Computed values

| crystal | space group | method | result | lab value |
|---|---|---|---|---|
| tetragonal ordered SrSe0.75Te0.25 | I4/mmm | DFT-HSE06 | mass density 4.554 g/cc; average nearest-neighbor distance ⟨dNN⟩ 3.148 angstrom; lattice constant a 6.394 angstrom; c-axis lattice parameter 12.75 angstrom; average distance from Sr to its 6 nearest neighbors 3.195 angstrom | - |
| ScIn3C2S2 | R-3m | DFT-r2SCAN | mass density 6.006 g/cc; average nearest-neighbor distance ⟨dNN⟩ 2.464 angstrom; lattice constant a 7.087 angstrom; c-axis lattice parameter 18.21 angstrom; average distance from Sc to its 6 nearest neighbors 2.562 angstrom; average distance from In to its 6 nearest neighbors 2.559 angstrom | - |
| Sr4Ca4Si3Ge | I4mm | DFT-r2SCAN | mass density 2.937 g/cc; average nearest-neighbor distance ⟨dNN⟩ 3.070 angstrom; lattice constant a 6.983 angstrom; c-axis lattice parameter 15.48 angstrom; average distance from Ge to its 5 nearest neighbors 3.060 angstrom; average distance from Si to its 5 nearest neighbors 3.055 angstrom | - |
| orthorhombic WS2 (tungsten(IV) sulfide) | Pmn21 | r2SCAN+D3(BJ) | mass density 7.480 g/cc; average nearest-neighbor distance ⟨dNN⟩ 2.408 angstrom; lattice constant a 3.235 angstrom; unit-cell edge length b 5.694 angstrom; c-axis lattice parameter 11.95 angstrom; average distance from S to its 3 nearest neighbors 2.435 angstrom | WS2 (C7, P63/mmc): density = 7.5 g/cm³ |
| rhombohedral Rh6Al6SiGe2 | R-3 | DFT-r2SCAN | mass density 6.963 g/cc; average nearest-neighbor distance ⟨dNN⟩ 2.495 angstrom; lattice constant a 7.125 angstrom; c-axis lattice parameter 15.51 angstrom; average distance from Si to its 6 nearest neighbors 2.474 angstrom; average distance from Ge to its 6 nearest neighbors 2.514 angstrom | - |
| monoclinic NaAgZn2In2S6 | Pm | DFT-PBEsol | mass density 4.122 g/cc; average nearest-neighbor distance ⟨dNN⟩ 2.380 angstrom; lattice constant a 5.777 angstrom; unit-cell edge length b 3.942 angstrom; c-axis lattice parameter 12.09 angstrom; conventional-cell β 90.16 degrees | - |
| tetragonal CaZn3Ta4N4O8 | P-42m | DFT-HSE06 | mass density 8.239 g/cc; average nearest-neighbor distance ⟨dNN⟩ 2.075 angstrom; lattice constant a 5.345 angstrom; c-axis lattice parameter 8.069 angstrom; average distance from Ca to its 8 nearest neighbors 2.556 angstrom; average distance from Zn to its 8 nearest neighbors 2.514 angstrom | - |
| monoclinic intermetallic TiCu7Au2 | C2/m | DFT-r2SCAN | mass density 11.12 g/cc; average nearest-neighbor distance ⟨dNN⟩ 2.611 angstrom; lattice constant a 8.360 angstrom; unit-cell edge length b 3.734 angstrom; c-axis lattice parameter 8.486 angstrom; conventional-cell β 91.50 degrees | - |
| orthorhombic Ba3Mg6Pt3AgAu2 | Fmm2 | DFT-PBEsol | mass density 7.766 g/cc; average nearest-neighbor distance ⟨dNN⟩ 2.842 angstrom; lattice constant a 6.203 angstrom; unit-cell edge length b 18.65 angstrom; c-axis lattice parameter 12.16 angstrom; average distance from Au to its 5 nearest neighbors 2.790 angstrom | - |
| trigonal Mg5CdSSe5 | P31m | DFT-r2SCAN | mass density 3.518 g/cc; average nearest-neighbor distance ⟨dNN⟩ 2.527 angstrom; lattice constant a 7.274 angstrom; c-axis lattice parameter 6.808 angstrom; average distance from Cd to its 4 nearest neighbors 2.628 angstrom; average distance from Mg to its 4 nearest neighbors 2.554 angstrom | - |
| monoclinic Ga2TeS4 | C2/m | r2SCAN+D3(BJ) | mass density 4.018 g/cc; average nearest-neighbor distance ⟨dNN⟩ 2.317 angstrom; lattice constant a 11.84 angstrom; unit-cell edge length b 3.723 angstrom; c-axis lattice parameter 9.085 angstrom; conventional-cell β 125.3 degrees | - |
| Y6LaSbO12 | R-3 | DFT-r2SCAN | mass density 5.285 g/cc; average nearest-neighbor distance ⟨dNN⟩ 2.249 angstrom; lattice constant a 9.572 angstrom; c-axis lattice parameter 11.71 angstrom; average distance from Sb to its 6 nearest neighbors 2.313 angstrom; average distance from La to its 6 nearest neighbors 2.358 angstrom | - |
| ScCuAg4 | R3m | DFT-r2SCAN | mass density 8.581 g/cc; average nearest-neighbor distance ⟨dNN⟩ 2.723 angstrom; lattice constant a 5.419 angstrom; c-axis lattice parameter 12.33 angstrom; average distance from Cu to its 6 nearest neighbors 2.582 angstrom; average distance from Ag to its 6 nearest neighbors 2.764 angstrom | - |
| orthorhombic intermetallic Ta2TiNb3Mo10 | Amm2 | DFT-r2SCAN | mass density 10.51 g/cc; average nearest-neighbor distance ⟨dNN⟩ 2.752 angstrom; lattice constant a 6.387 angstrom; unit-cell edge length b 6.382 angstrom; c-axis lattice parameter 12.78 angstrom; average distance from Nb to its 8 nearest neighbors 2.774 angstrom | - |
| tetragonal Li2YLuPt2Ge2 | P-4m2 | DFT-HSE06 | mass density 10.05 g/cc; average nearest-neighbor distance ⟨dNN⟩ 2.785 angstrom; average distance from Lu to its 8 nearest neighbors 2.777 angstrom; average distance from Y to its 8 nearest neighbors 2.812 angstrom | - |
| Au8Al | I4/mmm | DFT-r2SCAN | mass density 17.19 g/cc; average nearest-neighbor distance ⟨dNN⟩ 2.832 angstrom; lattice constant a 8.682 angstrom; c-axis lattice parameter 4.107 angstrom; average distance from Au to its 12 nearest neighbors 2.903 angstrom | - |
| TiNb2Co8Al | Fmm2 | DFT-PBEsol | mass density 8.631 g/cc; average nearest-neighbor distance ⟨dNN⟩ 2.481 angstrom; lattice constant a 6.959 angstrom; unit-cell edge length b 7.289 angstrom; c-axis lattice parameter 22.22 angstrom; average distance from Ti to its 12 nearest neighbors 2.542 angstrom | - |
| HfSn2S2Te3Se | P1 | rVV10 | mass density 5.923 g/cc; average nearest-neighbor distance ⟨dNN⟩ 2.729 angstrom; lattice constant a 3.885 angstrom; unit-cell edge length b 7.320 angstrom; c-axis lattice parameter 9.833 angstrom; average distance from Sn to its 6 nearest neighbors 2.878 angstrom | - |
| ZrTaTiWC4 | Cm | DFT-r2SCAN | mass density 10.34 g/cc; average nearest-neighbor distance ⟨dNN⟩ 2.183 angstrom; lattice constant a 10.46 angstrom; unit-cell edge length b 3.152 angstrom; c-axis lattice parameter 5.463 angstrom; conventional-cell β 100.1 degrees | - |
| orthorhombic strontium scandium sulfide (SrSc2S4) | Cmcm | DFT-r2SCAN | mass density 3.326 g/cc; average nearest-neighbor distance ⟨dNN⟩ 2.611 angstrom; lattice constant a 3.812 angstrom; unit-cell edge length b 12.41 angstrom; c-axis lattice parameter 12.90 angstrom; average distance from S to its 2 nearest neighbors 2.588 angstrom | - |
| Ta2Mo2WCrN6 | Cm | DFT-r2SCAN | mass density 12.06 g/cc; average nearest-neighbor distance ⟨dNN⟩ 2.138 angstrom; lattice constant a 14.78 angstrom; unit-cell edge length b 2.866 angstrom; c-axis lattice parameter 5.681 angstrom; conventional-cell β 90.09 degrees | - |
| monoclinic CaCu3Si2Ge2O12 | C2/m | DFT-HSE06 | mass density 5.862 g/cc; average nearest-neighbor distance ⟨dNN⟩ 1.871 angstrom; lattice constant a 9.988 angstrom; unit-cell edge length b 7.080 angstrom; c-axis lattice parameter 7.066 angstrom; conventional-cell β 135.0 degrees | - |
| GdInS2 | R-3m | DFT-PBEsol | mass density 5.584 g/cc; average nearest-neighbor distance ⟨dNN⟩ 2.846 angstrom; average distance from Gd to its 6 nearest neighbors 2.746 angstrom | - |
| orthorhombic intermetallic BaSrAu2Sn2 | Imm2 | DFT-PBEsol | mass density 8.203 g/cc; average nearest-neighbor distance ⟨dNN⟩ 2.977 angstrom; lattice constant a 4.713 angstrom; unit-cell edge length b 17.95 angstrom; c-axis lattice parameter 8.198 angstrom; average distance from Ba to its 12 nearest neighbors 3.542 angstrom | - |